When the complex formed by Si replacing Ga and Fe replacing Ga in wurtzite GaN [P6_3mc] (charge +1, spin 5/2, about C1 symmetry, nucleus: Ga with 4 N at 1.94 to 1.96 Å, 3.18 Å from the atom with the most spin) is calculated with DD-PBE0 on HSE06 geometries (remark: the isotropic part lacks core polarization), the Fermi contact term for ⁶⁹Ga is 6.69 MHz and the dipolar hyperfine coupling T(⁶⁹Ga) (A∥ = A_iso + 2T) is 1.13 MHz.
When Cl on O's site next to Li on Ga's site in β-Ga2O3 [C2/m] (charge 0, spin 1/2, on the Ga site with 4 O at a mean 1.84 Å and the O site with 3 Ga at a mean 1.91 Å, about C1 symmetry, nucleus: Ga with 4 O at 1.83 to 1.86 Å, 3.22 Å from the atom with the most spin) is calculated with HSE (remark: the isotropic part lacks core polarization), the Fermi contact term for ⁶⁹Ga is -18.6 MHz and the dipolar hyperfine coupling T(⁶⁹Ga) (A∥ = A_iso + 2T) is 0.57 MHz.